DFT results

HISS gives a Si dangling bond (backed by two Si and one Ge, a centre of the Pb family) near the interface of SiO2 on Si0.75Ge0.25(001) strained to Si (0.9 Å into the Si0.75Ge0.25 from interface 1, total charge +1, reaction: Si-H + H in a bond of the channel → bare Si + H2) (remark: one path at one site in one model; the same calculation in HSE06 missed its lab check) an activated-complex energy relative to an isolated uncharged dangling bond, H$_{2}$ in vacuum and a hole at the Si$_{0.75}$Ge$_{0.25}$ valence-band top of 0.79 eV and a relative energy of the final state (zero = isolated neutral dangling bond + H$_{2}$ gas + hole at E$_{V}$ of Si$_{0.75}$Ge$_{0.25}$) of 0.16 eV.